First-principles data

compound, system, theory, remark, log10(k/s⁻¹) from the adsorbed state at 400 °C
a-SiO2 (4.1 OH/nm²), "reaction O-H* + MoCl5 → O-MoCl4* + HCl at a full inhibitor layer of trimethoxy(propyl)silane (bound by Si(nPr)(OMe)3 + H* → SiC5H13O2* + CH4O; 2.8 per nm²), 1.45 nm² periodic slab, gas held at 10 Pa", transition-state theory on optB88-vdW//r2SCAN+rVV10, not checked against measurements; a higher saddle may lie on the way; one patch of a glass that a learned potential made; the slab has a lower form; with estimated vibrations, -10.1